First-principles data

compound, system, theory, remark, "initial-state C 1s binding energy shift due to the defect, for a single atom 0.0 Å from the defect centre [eV]", "defect-induced Si 2p XPS binding energy shift in the initial-state approximation, averaged over 3 atoms located 1.8 Å from the center of the defect [eV]", "initial-state O 1s binding energy shift due to the defect, for a single atom 2.8 Å from the defect centre [eV]", "defect-induced C 1s XPS binding energy shift in the initial-state approximation, averaged over 3 atoms located 2.9 Å from the center of the defect [eV]", "initial-state O 1s binding energy shift due to the defect, for a single atom 2.9 Å from the defect centre [eV]", "initial-state N 1s binding energy shift due to the defect, for a single atom 3.0 Å from the defect centre [eV]"
nitrided SiO2 on 4H-SiC(11-20), "C dangling bond (backed by three Si) (charge 0; spin moment 1 μB; 0.8 Å into the 4H-SiC from the interface; nearest its centre are C at 0.0 Å, Si at 1.8 Å and Si at 1.8 Å) in a stack", PBEsol on HSE06 geometries, atoms' shifts narrowly missed their lab check; one small model of the interface, 0.43, -0.06, -0.02, 0.07, -0.03, -0.01